First-principles data

Within LDA, a (101̄0) slab of dhcp Cu (6.7 Å thick film) (remark: doubtful: it includes the strain energy of another functional's geometry) is found to have a surface energy per unit area of 1.80 J m⁻². Experimentally, Cu (Fm-3m) has a mean surface energy of 1.65 J/m² (solid-vapor).
Si2GeO6 [C222] was studied in r²SCAN, where its theoretical VBM–CBM gap equals 5.42 eV.
Within r²SCAN, a (001) slab of periclase (MgO) (8.3 Å thick film) is found to have an ionization potential of 5.45 eV. When MgO (Fm-3m) is measured, the ionisation energy is 6.7 eV (MIES).
Within GGA-PBEsol, monoclinic intermetallic Mo₃Ag₂ [C2/m] is found to have a volume of 15.7 Å3/atom.
Within GGA-PBEsol, a (111) slab of delta-TiH₂ (7.7 Å thick film) is found to have a vacuum work function of 4.25 eV.
hexagonal tantalum molybdenum sulfide (TaMoS₄) [P6̄m2] was studied in GGA-PBE, where its DOS near E_F (about ±0.4 eV) equals 0.330 states/eV per atom.
hexagonal Cl1 Mg2 P1 [P6̄m2] was studied in GGA-PBE (remark: doubtful: it includes the strain energy of another functional's geometry), where its E_form equals -0.96 eV per atom.
triclinic As3 P4 Sb1 [P1] was studied in PBE+D3(BJ), where its bulk modulus B_0 equals 40 GPa.
Within GGA-PBE, tetragonal strontium tungsten chromium oxide (Sr₂WCrO₆) [P4/mmm] is found to have a DOS near E_F (about ±0.4 eV) of 0.223 states/eV per atom, a spin polarization near the Fermi level of 5.18 % and a largest local spin magnetic moment μ_spin of 2.315 μ_B.
Within GGA-PBE, a (100) slab of orthorhombic intermetallic AgCuNiSn [Pmn2₁] (6.7 Å thick film) is found to have a DOS near E_F (about ±0.2 eV) of 0.622 states/eV per atom.
The (010) surface of Ta2O5 [Pmmn] (13.1 Å film) was studied in PW91, where its ionization potential equals 5.38 eV.
Within GGA-PBEsol, the (100) surface of FeCoAs2 [Pmn21] (8.5 Å film) (remark: doubtful) is found to have a vacuum work function of 4.85 eV.
Within GGA-PBEsol, a neutral vacant carbon site in trigonal C1 Ge1 Si2 [P3m1] (biaxial ε_∥ = +2%, (0001) plane in the ordered lattice's basis, cell size 36 atoms) is found to have an avg. 1NN radial relaxation around the defect (+ outward, − inward) of -0.243 angstrom and a largest host-atom relaxation distance of 1.452 angstrom.
A neutral hydrogen interstitial in tetragonal KHF₂ (vs. pure elements, 32 atoms/cell) was studied in MACE-MPA-0 (machine-learned potential), where its defect formation energy equals 1.05 eV.
Within LDA, germanium incorporated on the arsenic sublattice (next to 3 Al and 1 Ga) in CuPt-ordered Ga₀.₅Al₀.₅As [R3m] (1 out of 14) is found to have a theoretical max. energy gap near E_F of 0.712 eV and a theoretical HOMO-LUMO gap of 0.000 eV.
A 2D form of CdCl2-type CdBr₂ (1-layer) was studied in HSE, where its theoretical direct band gap equals 4.524 eV. Experiment gives bulk CdBr2 (R-3m) a band gap of 4.47 eV.